Computed values

compound & space group & system & theory & remark & result \\
\hline
Si₃Ge in the P-4m2 structure with 6.25% substitution of Ge by Ti (7.5×10²⁰ cm⁻³) & - & chemically ordered alloy, periodic neutral impurities, r2SCAN lattice of the undoped host, spin-orbit coupling neglected & LAK on r2SCAN geometries & not checked against measurements & E_C at 0.33 of ΓZ minus E_CBM (undoped host) 0.156 eV \\
SiO₂ glass with six Si atoms per OH group (represented by Si₃₆O₇₅H₆) & - & reaction Si-OH + HBr → Si-Br + H2O of one molecule with one Si-OH bond, at the bond site of the lowest-energy saddle point identified & r2SCAN on r2SCAN+rVV10 geometries & barely checked against measurements; the glass is a bond-switching model; probably about 0.2 eV too low, to judge by coupled cluster on molecules & E_TS − E(lowest state of the molecule beside the bond) 0.79 eV \\
cubic diamond (carbon) & - & N-Mg pair (N_C–Mg_C), charge q = +1, electron spin 1, symmetry ≈ C_3v & DD-PBE0 on HSE06 geometries & - & total spin-up minus spin-down population of the C atoms 1.87 electrons; total spin-up minus spin-down population of the Mg atoms 0.13 electrons; total spin-up minus spin-down population of the N atoms 0.00 electrons \\
clean Re(0001) single-crystal surface & - & ordered monolayer of the thiol C18H38S (R-SH → RS* + ½ H2, R = octadecyl), 4.36 × 10¹⁴ molecules/cm², 2 per cell & optB88-vdW on rev-vdW-DF2 geometries & this kind of calculation missed its lab check; such changes were mostly too negative; noisy by about 0.05 eV & WF shift vs. uncoated substrate -1.77 eV \\
W substituting for Cu at the Σ5 (310)[001] symmetric tilt grain boundary in fcc Cu & - & one W atom per 0.20 nm² of boundary, pulled along its normal at 0 K with the lateral lattice held, 40-site bicrystal 3.6 Å across at its narrowest with boundaries 12 Å apart & r²SCAN & - & mean in-plane stress at the peak normal stress, tension positive 14.7 GPa; τ on the boundary plane at the highest normal stress 0.0 GPa \\
Ta₃N₅ (amorphous) & - & reaction Ta-N + HCl → Ta-Cl + H-N of one molecule with one Ta-N bond, mean value for 3 representative bonds & r2SCAN on r2SCAN+rVV10 geometries & the same calculation in r2SCAN+rVV10 missed its lab check on reaction energies; a learned potential made the glass; the search is unsure in glasses with a metal; many such bonds gave no path; at some sites the attacked bond doesn't fully break & energy of reaction from the separated gas molecule and glass, negative when energetically favored 1.97 eV \\
monoclinic ZrO2 & P21/c & Pt on Zr's site, charge -3, spin 1/2, about C1 symmetry, nucleus: O with 1 Pt at 2.03 Å and 3 Zr at 2.07 to 2.23 Å, 2.03 Å from the atom with the most spin & r2SCAN on HSE06 geometries & this charge is never the stable one; in a test radical the isotropic part was over 25% off the all-electron value & ¹⁷O Fermi contact term -10.0 MHz; anisotropic part b of the ¹⁷O hyperfine interaction (A∥ = a_iso + 2b) -2.44 MHz \\
Pt(CH₃)₂(CO)₂* scission to Pt(CH₂)(CH₃)(CO)₂* + H* on Si-terminated PtSi (011) (axis convention b < a < c) precovered by 5.7 Cl nm⁻² & - & A = 1.58 nm² & RPBE//rev-vdW-DF2 & the surface itself rearranges; it binds differently on the clean surface & ΔE_TS relative to the clean surface (gas-phase reference for both) 2.17 eV \\
zinc and tungsten co-doped GaN, hexagonal BN-like polymorph with planarity enforced, 6.25% and 2.08% of cation sites respectively & - & fully relaxed, single Ga₄₄Zn₃WN₄₈ SQS & r²SCAN & not checked against measurements & a-axis length 3.309 Å; unit-cell edge c 4.760 Å \\
In on Cu's site in amorphous Cu50Ta50 & - & mean over sites & RPBE on r2SCAN geometries & not checked against measurements; a learned potential made the glass; only 2 sites gave a value & E_sub with μ_In and μ_Cu set to the bulk elements 0.72 eV \\
amorphous Ga-Zn-O with Ga:Zn = 5:1 & - & Ga atom (neighbours O at 1.87, 1.94, 1.98 and 2.08 Å; H at 1.65 Å; nearest metal Ga at 2.98 Å; 1.65 Å from the defect) at an O vacancy holding one H (charge 0; as H on metal; the missing O was bonded to 3 Ga; nearest metals Ga at 1.8 Å, Ga at 1.9 Å, Ga at 2.5 Å, Ga at 3.0 Å and Zn at 3.0 Å) & r²SCAN & not checked against measurements; a learned potential made the glass; this method's Ga and In couplings were 30 to 70% too small in two measured radicals; the isotropic part lacks core polarization; this form is never the stable one in HSE06 & ⁶⁹Ga isotropic HFC constant 443 MHz; smallest-magnitude principal value of the ⁶⁹Ga hyperfine tensor 427 MHz; ⁶⁹Ga hyperfine principal value (intermediate in magnitude) 429 MHz; largest-magnitude ⁶⁹Ga A-tensor principal component 472 MHz \\
the reaction SiH3N(C(CH3)(NCH(CH3)2))(CH(CH3)2)* → iPr-amd* + SiH3* on Ni/Si-terminated NiSi(010) (axes b < a < c) & - & iPr-amd: N,N'-diisopropylacetamidinate & harmonic transition-state theory on optB88-vdW//rev-vdW-DF2 & the same calculation in rev-vdW-DF2 missed its lab check on barriers; the surface itself rearranges; the barrier may be too low, as DFT didn't follow the whole path & common logarithm of the reaction probability per molecule striking the surface from the gas at 300 °C 0.0 \\